Simulation summary

B3LYP-D4/C-PCM predicts that TS3 for Ga–Sb cleavage by HBr in the GaSb cluster model Ga(OH)2(H2O)-SbH2 in aqueous solution (3 further explicit waters, etchant at 1 mol/L, its parts already together, a path on which the metal first binds the new group; at this point: Ga-Sb breaks) has a gallium–antimony separation along the bond to the leaving group of 3.007 Å and a magnitude of the imaginary frequency ν‡ of 66 cm^-1.